DFT results

## h-boron nitride, defect pair of C replacing N and C replacing N ($\mathrm{C_{N}}$–$\mathrm{C_{N}}$), at the measured lattice, charge -1, spin 1/2, about C2v symmetry, nucleus: N with 3 B at 1.43 to 1.46 Å, 2.54 Å from the atom with the most spin, mean of 2 alike
HSE06 results
smallest-magnitude principal value of the ¹⁴N hyperfine tensor: -0.44 MHz
¹⁴N A-tensor eigenvalue of intermediate magnitude: -0.83 MHz
largest-magnitude principal value of the ¹⁴N hyperfine tensor: 1.88 MHz
core-polarization correction to the ¹⁴N Fermi-contact hyperfine coupling: -0.83 MHz

## sapphire (aluminum oxide), defect pair of Zn replacing Al and N replacing O ($\mathrm{Zn_{Al}}$–$\mathrm{N_{O}}$), charge -1, spin 1/2, about C1 symmetry, nucleus: N with 3 Al at 1.86 to 1.94 Å and 1 Zn at 2.20 Å, part of the defect and with the most spin
HSE06 results
smallest-magnitude principal value of the ¹⁴N hyperfine tensor: -17.7 MHz
¹⁴N A-tensor eigenvalue of intermediate magnitude: -17.9 MHz
largest-magnitude principal value of the ¹⁴N hyperfine tensor: 94.4 MHz
core-polarization correction to the ¹⁴N Fermi-contact hyperfine coupling: -36.6 MHz

## baddeleyite-type hafnia, defect pair of Ta replacing Hf and N replacing O ($\mathrm{Ta_{Hf}}$–$\mathrm{N_{O}}$), charge -1, spin 1/2, on the O site with 4 Hf at a mean 2.20 Å, about C1 symmetry, nucleus: N with 3 Hf at 2.11 to 2.16 Å and 1 Ta at 2.12 Å, part of the defect, 2.12 Å from the atom with the most spin
HSE06 results
smallest-magnitude principal value of the ¹⁴N hyperfine tensor: 0.56 MHz
¹⁴N A-tensor eigenvalue of intermediate magnitude: -3.03 MHz
largest-magnitude principal value of the ¹⁴N hyperfine tensor: -3.58 MHz
core-polarization correction to the ¹⁴N Fermi-contact hyperfine coupling: -0.29 MHz

## alpha-gallium(III) nitride, defect pair of a vacancy on the N sublattice and Be replacing Ga ($\mathrm{V_{N}}$–$\mathrm{Be_{Ga}}$), charge +1, spin 1/2, about C3v symmetry, nucleus: N with 4 Ga at 1.91 to 1.97 Å, 1.91 Å from the atom with the most spin, mean of 3 alike
HSE06 results
remark: this charge is never the stable one
smallest-magnitude principal value of the ¹⁴N hyperfine tensor: 5.41 MHz
¹⁴N A-tensor eigenvalue of intermediate magnitude: 5.50 MHz
largest-magnitude principal value of the ¹⁴N hyperfine tensor: 11.4 MHz
core-polarization correction to the ¹⁴N Fermi-contact hyperfine coupling: -1.82 MHz

## 2H-aluminum nitride, defect pair of a vacancy on the N sublattice and Ge replacing Al ($\mathrm{V_{N}}$–$\mathrm{Ge_{Al}}$), charge -3, spin 1/2, about Cs symmetry, nucleus: N with 3 Al at 1.79 to 1.81 Å, 2.72 Å from the atom with the most spin, mean of 2 alike
HSE06 results
smallest-magnitude principal value of the ¹⁴N hyperfine tensor: 18.7 MHz
¹⁴N A-tensor eigenvalue of intermediate magnitude: 18.8 MHz
largest-magnitude principal value of the ¹⁴N hyperfine tensor: 32.5 MHz
core-polarization correction to the ¹⁴N Fermi-contact hyperfine coupling: -4.29 MHz

## beta-silicon nitride (P6$_3$/m, no. 176), Ag replacing Si ($\mathrm{Ag_{Si}}$), charge 0, spin 3/2, about Cs symmetry, nucleus: N with 2 Si at 1.73 Å and 1 Ag at 1.97 Å, with the most spin
HSE06 results
smallest-magnitude principal value of the ¹⁴N hyperfine tensor: 3.95 MHz
¹⁴N A-tensor eigenvalue of intermediate magnitude: 22.4 MHz
largest-magnitude principal value of the ¹⁴N hyperfine tensor: 26.1 MHz
core-polarization correction to the ¹⁴N Fermi-contact hyperfine coupling: -13.4 MHz

## zinc-blende GaP (F-43m), N on P's site next to a vacancy of P, charge 0, spin 1/2, about C1 symmetry, nucleus: N with 4 Ga at 2.03 to 2.06 Å, part of the defect, 2.06 Å from the atom with the most spin
HSE06 results
remark: this charge is never the stable one
smallest-magnitude principal value of the ¹⁴N hyperfine tensor: 34.2 MHz
¹⁴N A-tensor eigenvalue of intermediate magnitude: 34.4 MHz
largest-magnitude principal value of the ¹⁴N hyperfine tensor: 43.7 MHz
core-polarization correction to the ¹⁴N Fermi-contact hyperfine coupling: -2.65 MHz

## bixbyite In2O3 (Ia-3), N on O's site next to Zn on In's site, charge +1, spin 1/2, on the In site with 6 O at a mean 2.19 Å, about C1 symmetry, nucleus: N with 1 O at 1.37 Å and 2 In at 2.27 to 2.29 Å, part of the defect and with the most spin
HSE06 results
smallest-magnitude principal value of the ¹⁴N hyperfine tensor: -1.89 MHz
¹⁴N A-tensor eigenvalue of intermediate magnitude: -5.72 MHz
largest-magnitude principal value of the ¹⁴N hyperfine tensor: 99.6 MHz
core-polarization correction to the ¹⁴N Fermi-contact hyperfine coupling: -35.1 MHz